First-principles data

* Si3≡Si• dangling bond near the SiO$_2$/Si(001) interface, model 3, 0.8 Å into the Si from interface 2, total charge +1, reaction: Si-H + H in a bond of the channel → bare Si + H2: HSE (remark: one path at one site in one model; the H2 is bound to the site; the reactants have a lower arrangement; this method missed its lab check) E$_{IS}$ − [E(DB⁰) + E(H$_2$, gas) + E(h⁺ at Si VBM)] -0.34 eV